Calculated properties

CoRuVSi$_{3}$ (R3m), +2% biaxial strain in (0001), no Poisson relaxation
functional: N12
density of states within about 0.2 eV of the Fermi level: 0.881 states/eV per atom
energy relative to the unstrained cell: 13.90 meV/atom
mean in-plane stress, positive in tension: 7.604 GPa

MoCa$_{3}$O$_{6}$ (R3)
functional: GGA-PBEsol
static dielectric constant: 18

ZnRuSr$_{2}$O$_{6}$ (I4/m)
functional: optB86b-vdW
remark: doubtful: it includes the strain energy of another functional's geometry
formation energy: -2.1 eV per atom

ordered Mg$_{0.5}$Zn$_{0.5}$Se (P3m1)
functional: WC
elastic constant C13: 36.48 GPa
elastic constant C33: 90.22 GPa
elastic constant C44: 13.94 GPa
Poisson's ratio (Hill average): 0.353
longitudinal speed of sound in a polycrystal: 4.310 km/s
transverse speed of sound in a polycrystal: 2.054 km/s

ordered CsAl$_{0.5}$Ga$_{0.5}$F$_{4}$ (I4/mmm)
functional: RPA@r2SCAN
remark: doubtful: the cell and its end members may not have kept one structure
energy of mixing from CsAlF4 and CsGaF4 in the P4/mmm structure: -2.258 meV/atom

ordered CdS$_{0.2}$Se$_{0.6}$Te$_{0.2}$ (R3m), uniaxial [11-20] strain of -1.2%
functional: LDA
volume: 27 Å³ per atom

ordered AlP$_{0.5}$Sb$_{0.5}$ (Pmc2$_{1}$)
functional: PET-MAD-S 1.6 (machine-learned potential)
volume: 25 Å³ per atom

RuLiF$_{6}$ (P312)
functional: LDA
electron effective mass: 4.08 electron masses

ordered ZrTa$_{0.5}$Nb$_{0.5}$O$_{4}$F (P2), (001) in-plane biaxial strain of +2.25%
functional: OFR2
energy relative to the unstrained cell: 12.43 meV/atom
mean in-plane stress, positive in tension: 6.588 GPa

ordered HgSe$_{0.75}$S$_{0.25}$ (Amm2), uniaxial [010] strain of -1.5%
functional: GGA-PBEsol
energy relative to the unstrained cell: 0.771 meV/atom
uniaxial stress, positive in tension: -0.552 GPa

CuPtW (P4/nmm)
functional: AM05
density of states within about 0.2 eV of the Fermi level: 0.440 states/eV per atom

In$_{2}$CuAgSe$_{4}$ (I-4), under 4 GPa pressure
functional: PET-OMAD-S+D3(BJ) (machine-learned potential)
volume: 23 Å³ per atom